* hexagonal tantalum nitride in P-62m, no. 189, V_N–P complex, P coordinated by 5 Ta and 2 N: DFT-r2SCAN shortest P-Ta interatomic distance 2.24 Å, shortest P-N interatomic distance 2.82 Å, P offset from the closest perfect-lattice N position (a vacancy) 0.12 Å